DFT results

| Formula | Space group | Theory | Result | experiment |
|---|---|---|---|---|
| W<sub>2</sub>Si | I4/mcm | r²SCAN | mass density 15.20 g/cm^3; decomposition energy ΔE<sub>d</sub> (compound minus competing phases) 21 meV/atom; E<sub>coh</sub> 7.00 eV atom⁻¹; DOS at the Fermi level 0.54 per eV per atom | - |
| KYC<sub>8</sub>O<sub>8</sub> | P4/mcc | r²SCAN | mass density 2.63 g/cm^3; decomposition energy ΔE<sub>d</sub> (compound minus competing phases) 336 meV/atom; E<sub>coh</sub> 6.10 eV atom⁻¹ | - |
| Na<sub>2</sub>MgGeO<sub>4</sub> | I-4 | r²SCAN | mass density 3.27 g/cm^3; E<sub>coh</sub> 4.58 eV atom⁻¹ | - |
| rhombohedral Sb2Te3 | R-3m | r²SCAN+D4 | mass density 6.28 g/cm^3; decomposition energy ΔE<sub>d</sub> (compound minus competing phases) -36 meV/atom | density = 6.52 g/cm³ (rhombohedral, 298 K) |
| Sr2SeCl2 | P-3m1 | r²SCAN | mass density 3.64 g/cm^3; decomposition energy ΔE<sub>d</sub> (compound minus competing phases) 30 meV/atom; E<sub>coh</sub> 4.38 eV atom⁻¹ | - |
| RbScSe<sub>2</sub> | R-3m | r²SCAN | mass density 4.34 g/cm^3; decomposition energy ΔE<sub>d</sub> (compound minus competing phases) -48 meV/atom; E<sub>coh</sub> 4.31 eV atom⁻¹ | - |
| rhombohedral La1 O6 Ru1 Sr2 | R-3, no. 148 | r²SCAN | mass density 5.74 g/cm^3; E<sub>coh</sub> 5.71 eV atom⁻¹ | - |
| AgCoF<sub>6</sub> | P-1 | r²SCAN+U | mass density 4.45 g/cm^3; decomposition energy ΔE<sub>d</sub> (compound minus competing phases) 15 meV/atom | - |
| ZrMoO<sub>4</sub> | I4<sub>1</sub>/amd | r²SCAN+U | mass density 6.60 g/cm^3; decomposition energy ΔE<sub>d</sub> (compound minus competing phases) 46 meV/atom | - |
| Y<sub>3</sub>Ni<sub>4</sub>As<sub>4</sub> | Immm | r²SCAN | mass density 7.34 g/cm^3; decomposition energy ΔE<sub>d</sub> (compound minus competing phases) 97 meV/atom; E<sub>coh</sub> 4.84 eV atom⁻¹; DOS at the Fermi level 0.35 per eV per atom | - |
| Sc<sub>2</sub>O<sub>2</sub>S | P6<sub>3</sub>/mmc | r²SCAN+rVV10 | mass density 3.81 g/cm^3; decomposition energy ΔE<sub>d</sub> (compound minus competing phases) -46 meV/atom; E<sub>coh</sub> 6.83 eV atom⁻¹ | - |
| benitoite-type BaZrSi<sub>3</sub>O<sub>9</sub> | - | r²SCAN | mass density 3.78 g/cm^3; decomposition energy ΔE<sub>d</sub> (compound minus competing phases) -10 meV/atom; E<sub>coh</sub> 6.67 eV atom⁻¹ | density = 3.85 g/cm³ (benitoite structure, X-ray density, X-ray powder diffraction) |